DFT results

[r2SCAN] a-InGaZnO4 at a low density of 5.24 g/cm³, O atom (bonded to 3 In and 1 Zn; 3.33 Å from the defect) at an O vacancy (charge 0; the missing O was bonded to 2 In and 1 Ga; nearest metals In at 2.4 Å, In at 2.5 Å, Ga at 3.1 Å, Ga at 3.4 Å and In at 3.5 Å) (remark: not checked against measurements; a learned potential made the glass; with the core hole its sign may differ): initial-state O 1s core-level binding energy shift relative to the O average in the defect-free film = 0.59 eV, change in the atom's initial-state O 1s binding energy on introducing the defect = 0.13 eV